With transition-state theory on r2SCAN+rVV10 with PBEsol's prefactor, we obtain for a single Bi adatom on Pd(100) (remark: this method missed its lab check on barriers; the slab's magnetism may be an artefact; the prefactor is assumed, and may be tenfold off) a k_ex per path, adatom ↔ surface atom (T = 25 °C) of 1.8e-08 s⁻¹, a k_ex per path, adatom ↔ surface atom (T = 100 °C) of 0.00019 s⁻¹, a k_ex per path, adatom ↔ surface atom (T = 250 °C) of 7.6 s⁻¹ and a k_ex per path, adatom ↔ surface atom (T = 400 °C) of 2700 s⁻¹. Calculations on a single Ti adatom on Al(100) with transition-state theory on r2SCAN+rVV10 (remark: this method missed its lab check on barriers; functionals disagree on its spin; the prefactor is assumed, and may be tenfold off) yield a k_ex per path, adatom ↔ surface atom (T = 25 °C) of 290000 s⁻¹, a k_ex per path, adatom ↔ surface atom (T = 100 °C) of 7.9e+06 s⁻¹, a k_ex per path, adatom ↔ surface atom (T = 250 °C) of 3.4e+08 s⁻¹ and a k_ex per path, adatom ↔ surface atom (T = 400 °C) of 2.8e+09 s⁻¹.